Simulation summary

gaseous InBr3 | RPBE//r2SCAN+rVV10 (remark: only r2SCAN+rVV10 has a lab check's verdict) | energy change on forming the dimer from two monomers, per dimer -0.63 eV
gaseous Ga(OCH3)3 | RPBE//r2SCAN+rVV10 (remark: only r2SCAN+rVV10 has a lab check's verdict) | energy change on forming the dimer from two monomers, per dimer -1.21 eV
gaseous AlF(OCH3)2 | ωB97M-V//r2SCAN+rVV10 (remark: only r2SCAN+rVV10 has a lab check's verdict) | energy change on forming the dimer from two monomers, per dimer -2.99 eV